DFT results

EAM (force field) gives PtAg3Cu4 [#25] a Voigt–Reuss–Hill shear modulus of 35.22 GPa, a Hill-averaged Young's modulus of 96.40 GPa, a Hill-averaged Poisson ratio of 0.369, a longitudinal wave speed cL in a polycrystal of 3.890 km s⁻¹, a vt (polycrystal) of 1.774 km s⁻¹ and a θD from the mean sound velocity of 245.1 K.
MACE-MPA-0 (machine-learned potential) gives Fe3Co2Ni [#164] a Voigt–Reuss–Hill shear modulus of 77.85 GPa, a Hill-averaged Young's modulus of 205.6 GPa, a C11 of 337.4 GPa, a C12 of 134.2 GPa, a C13 of 99.50 GPa and a C33 of 377.6 GPa.
PET-OMat-S (machine-learned potential) gives CoRhNiAg [#35] an E_form of 0.31 eV per atom.
DFT (r2SCAN) gives La2Fe2O3S2 [#139] (-2.4% uniaxial strain along [110]) an average transverse strain of 0.840 %.
hybrid DFT (HSE06) gives Sn2O [P42/mnm] a cell volume per atom of 21.4 Å3/atom.
rVV10 gives C10H12P2O4 [P-1] (at 2 GPa) an orientationally averaged effective hole mass (harmonic average) of 1.756 m_0.
optB88-vdW predicts that Cu2InGa4 [#12] has a calculated energy band gap of 0.00 eV.
BEEF-vdW predicts that Li2MgSiTe4 [#82] has a calculated energy band gap of 1.75 eV.
DFT (LDA) predicts that AuAlS2 [#122] has a calculated energy band gap of 0.72 eV.
r2SCAN+D3(BJ) gives ZrTeS2 [#6] (+3% biaxial strain in the (001) plane) a longest S–neighbour distance in the first coordination sphere of 3.324 angstrom and a strain perpendicular to the (001) plane of -2.134 %.
HSE06+D3(BJ) predicts that TaSe5 [Cmcm] (+0.5% biaxial strain in the (100) plane) has a D(E) averaged from about 0.4 eV below to about 0.4 eV above EF of 0.249 states/eV per atom, a strain-induced change in total energy of 0.283 meV/atom and a mean in-plane normal stress in the tension-positive convention of 0.371 GPa.
DFT (LDA) gives tin(IV) fluoride (SnF4) [#15] (remark: doubtful) an orientationally averaged effective hole mass (harmonic average) of 2.337 m_0.
G0W0+BSE gives Rb2MgIBr3 [#71] (at 6 GPa) an exciton binding energy (lowest direct state) of 0.773 eV, a lowest bright exciton energy of 6.013 eV and a n(589 nm) with excitonic effects of 1.871.
WC predicts that Cs2NaNF6 [#225] (at 9 GPa) has a cell volume per atom of 13.4 Å3/atom.
DFT-PBEsol gives In3GaTe4 [#47] (-0.8% uniaxial strain along [010]) a cell volume per atom of 28.1 Å3/atom.
PET-OMat-S (machine-learned potential) predicts that SBN50 (BaSrNb4O12) [#10] (+2.4% biaxial strain in the (100) plane) has a strain-induced change in total energy of 7.936 meV/atom and a mean in-plane normal stress in the tension-positive convention of 3.641 GPa.
hybrid DFT (HSE06) gives AuCuS [#63] a calculated energy band gap of 0.74 eV.
vdW-DF-cx gives LaYAl2 [#123] a calculated energy band gap of 0.00 eV.
DFT-PBEsol gives Hf2CoAl3 [#65] an E_form of -0.34 eV per atom.
WC predicts that MnCo [#221] has a D(E) averaged from about 0.2 eV below to about 0.2 eV above EF of 0.845 states/eV per atom, an average electron speed at the Fermi level of 3.366 10⁵ m/s, a degree of spin polarisation around EF of 82.42 % and a largest local magnetic moment (spin contribution) of 2.691 μB.
vdW-DF2 gives V2Pt2Se7Te [#156] (no spin) a D(E) averaged from about 0.4 eV below to about 0.4 eV above EF of 0.579 states/eV per atom.
AM05 predicts that Ba4Sn2As5 [#10] has a D(E) averaged from about 0.4 eV below to about 0.4 eV above EF of 0.504 states/eV per atom.
WC gives InBiS2 [#166] a C33 of 215.6 GPa, a C44 of 4.94 GPa and a Hill-averaged Poisson ratio of 0.372.
GFN1-xTB (tight binding) predicts that Ag2CdBr2I2 [#1] has an incompressibility of 12 GPa.